Mg₂Zn₂As₃ in No. 12 by r2SCAN shifted to the HSE06 gap => long-wavelength index of refraction 3.61, electronic dielectric constant 13.0, refractive index n (λ = 589 nm) 4.11, birefringence Δn at long wavelengths 0.243, birefringence Δn at 589 nm 0.687, energy at which direct absorption first reaches 1 per micrometre 0.85 eV
CsZnScTe₃ in No. 63 by r2SCAN+rVV10 shifted to the HSE06 gap => long-wavelength index of refraction 2.66, electronic dielectric constant 7.05, refractive index n (λ = 589 nm) 3.10, birefringence Δn at long wavelengths 0.261, birefringence Δn at 589 nm 0.569, energy at which direct absorption first reaches 1 per micrometre 1.82 eV
MgNi₄O₈ in No. 166 by r2SCAN+U shifted to the HSE06 gap => long-wavelength index of refraction 2.57, electronic dielectric constant 6.59, refractive index n (λ = 589 nm) 2.85, birefringence Δn at long wavelengths 0.438, birefringence Δn at 589 nm 0.564, energy at which direct absorption first reaches 1 per micrometre 2.51 eV
RbScCl₄ in No. 60 by r2SCAN+rVV10 shifted to the HSE06 gap => long-wavelength index of refraction 1.64, electronic dielectric constant 2.69, refractive index n (λ = 589 nm) 1.67, birefringence Δn at long wavelengths 0.021, birefringence Δn at 589 nm 0.024, Abbe's number 34